Calculated properties

r2SCAN gives Mn impurity at the Σ9 (114)[1-10] symmetric tilt grain boundary in face-centered cubic Cu (one solute atom per 1.08 nm²) (remark: only its sign was checked against measurements) a Rice-Wang change in the work of separation per solute atom (negative if embrittling) (solute left where the cleavage finds it) of 0.08 eV and a change in the work of separation per area (solute left where the cleavage finds it) of 0.01 J/m².

r2SCAN gives O at the Σ3 (112)[1-10] symmetric tilt grain boundary of bcc Mo (one solute atom per 0.73 nm²) (remark: only its sign was checked against measurements) a Rice-Wang change in the work of separation per solute atom (negative if embrittling) (solute left where the cleavage finds it) of -2.49 eV and a change in the work of separation per area (solute left where the cleavage finds it) of -0.55 J/m².